According to PBEsol, CdMgTe2 [I-42d] has a volume of 33.6 Å³/atom.